Simulation summary

When tetragonal Zr5Ni4P4 (I4/m) is calculated with r²SCAN, the formation energy per atom is -1.12 eV per atom.

We ran r²SCAN on Nb2CoB2 (Immm) and found that its formation energy per atom is -0.64 eV per atom.